Calculated properties

r2SCAN meta-GGA gives the Sr-Zn-In compound Sr3Zn2In3 (space group Cmcm, #63) a C11 of 66.4 GPa, a C12 of 27.7 GPa, a C13 of 25.9 GPa, a C22 of 56.9 GPa, a C23 of 20.6 GPa and a C33 of 65.8 GPa.

r2SCAN meta-GGA predicts that Cu3SnS4 (space group P-43m) has a C11 of 104 GPa, a C12 of 69.3 GPa and a C44 of 41.9 GPa.